{"compound": "Hg3Te4Zn", "space_group": "I-42m", "system": "start: HSE06", "method": "GW (G₀W₀@HSE06)", "calculated energy band gap [eV]": 0.60}
{"compound": "Zr3Ru2Ag2", "space_group": "I4/mmm", "method": "DFT (r2SCAN)", "calculated energy band gap [eV]": 0.00}
{"compound": "Ac2S7Si2", "space_group": "P41212", "method": "hybrid DFT (HSE06)", "calculated energy band gap [eV]": 2.86}
{"compound": "GeIn2Te6", "space_group": "C2/c", "method": "DD-RSH-CAM with spin-orbit coupling", "calculated energy band gap [eV]": 1.34}
{"compound": "Cu2La2Se3SrTe3Zn", "space_group": "Cm", "method": "DD-RSH-CAM with spin-orbit coupling", "calculated energy band gap [eV]": 2.09}
{"compound": "GeLiY", "space_group": "F-43m", "method": "hybrid DFT (HSE06)", "calculated energy band gap [eV]": 1.13}
{"compound": "3R-MoS2", "space_group": "R3m", "method": "DD-r2SCANH with spin-orbit coupling", "calculated energy band gap [eV]": 1.37}
{"compound": "Cd31ReSe8Te24", "space_group": "Cmm2", "method": "hybrid DFT (HSE06)", "calculated energy band gap [eV]": 0.90}